Within hybrid DFT (HSE06), Hf2Ag2ZnF14 [C2/m] (at 7.5 GPa) is found to have a calculated VBM–CBM gap of 0.99 eV.
Within DFT-PBEsol, orthorhombic ruthenium palladium cobalt silicide (RuPd4CoSi3) [Amm2, no. 38] (remark: without LO-TO splitting) is found to have a highest-frequency Γ mode without LO–TO splitting of 408 cm^-1.
Within DFT (r2SCAN), Co3Pt5 [Cmmm] (spins ferromagnetic) is found to have a volume per atom of 14.0 A^3/atom.
Within PET-OMAD-S+D3(BJ) (machine-learned potential), C32H30O8S2 [P-1] (at 2 GPa) (remark: without LO-TO splitting) is found to have a highest-frequency Γ mode without LO–TO splitting of 3121 cm^-1.
trigonal iridium germanide (IrGe4) [P3121, no. 152] (ε_biax = -3% in the (0001) plane) was studied in HISS, where its calculated VBM–CBM gap equals 0.00 eV.
orthorhombic CuCo2Sn2 intermetallic [Pmma, no. 51] (ε_biax = +0.8% in the (100) plane) was studied in DFT-PBEsol, where its longest Sn–X distance (X = first-shell neighbor) equals 2.794 Å and its strain along the (100) plane normal equals -0.531 %.
Within DFT (LDA), monoclinic Ge2H12B2N2 [P21/c, no. 14] (at 2 GPa) is found to have a hole eff. mass (directional harmonic avg.) of 1.360 mₑ.
Within evGW@r²SCAN, rhombohedral sodium silver arsenide (Na3Ag3As2) [R-3m, no. 166] is found to have a strong-absorption onset (α = 10 μm⁻¹) of 1.515 eV, a spectral reflectance at 589 nm of 40.65 %, a real part of the complex refractive index at 589 nm of 3.626, an optical constant k at λ = 589 nm of 1.743, a real part of the complex refractive index at 193 nm of 1.076 and an optical constant k at λ = 193 nm of 1.603.
Within Stillinger-Weber (force field), rhombohedral ordered Hg0.6Zn0.4S [R3m, no. 160] (ε_biax = -1% in the (11-20) plane) is found to have an energy difference ΔE with respect to the unstrained lattice of 1.837 meV/atom and an average in-plane stress (σ_xx + σ_yy)/2 (tensile > 0) of -1.304 GPa.
orthorhombic CSi5 [C222, no. 21] (ε_biax = +4.5% in the (010) plane) was studied in hybrid DFT (HSE06), where its calculated minimum direct energy gap equals 0.426 eV.
CsMg4SbAs2 [P4/mmm] was studied in PET-OMat-S (machine-learned potential), where its volume per atom equals 29.6 A^3/atom.
hexagonal VCo3 intermetallic [P63/mmc, no. 194] was studied in HISS, where its density of states within about 0.4 eV of the Fermi energy equals 0.277 states/eV per atom.
Within rVV10, monoclinic C14H8Te2 [P21/c, no. 14] is found to have a volume per atom of 12.8 A^3/atom.
KNaLiNiO2 [I-4m2] was studied in PBEsol+SOC, where its density of states within about 0.2 eV of the Fermi energy equals 0.726 states/eV per atom, its max. atomic spin moment m_s equals 0.731 Bohr magnetons and its maximum absolute site-resolved orbital moment m_orb equals 0.205 Bohr magnetons.
SnGe2SSe2 [P3m1] was studied in DFT-PBEsol, where its length of lattice vector a equals 3.955 Å, its lattice parameter c equals 19.83 Å, its ρ equals 5.612 g/cm³ and its mean nearest-neighbour distance equals 2.717 Å.
tetragonal Mo3Fe2 intermetallic [P4/mmm, no. 123] was studied in BEEF-vdW (remark: doubtful: it includes the strain energy of another functional's geometry), where its enthalpy of formation equals 0.18 eV per atom.